With a mean-field microkinetic model on r²SCAN+rVV10//rev-vdW-DF2 (worse than guessing on published processes), we obtain for molybdenum thermal ALD on Mo(110), precursor Mo(C₆H₆)₂, second reactant O₂, third reactant CH₃OH (doses: 10 Pa for 2 s then 100 Pa for 10 s then 100 Pa for 10 s, with 5 s purges) (remark: this model missed its lab check; the model has no sink for the precursor's carbon, so any that stays limits growth; saturation is unsure, as dense layers rebuild the surface; unlimited, CVD-like growth from an endless supply of gas, with solid MoC favoured) a net Mo growth per cycle (300 °C) of 36 atoms/nm².